DFT results

When C on N's site next to a vacancy of N in BN [F-43m] (charge +1, spin 1/2, about Cs symmetry, nucleus: B with 3 N at 1.48 to 1.49 Å, 2.92 Å from the atom with the most spin, mean of 2 alike) is calculated with HSE06 (remark: in a test radical the isotropic part was over 25% off the all-electron value), the A(¹¹B) principal value (smallest in magnitude) is 5.21 MHz, the intermediate-magnitude principal value of the ¹¹B hyperfine tensor is 5.38 MHz, the boron-11 HFC principal value (largest in magnitude) is 36.3 MHz and the core spin-polarisation contribution to the ¹¹B Fermi contact term is -12.7 MHz.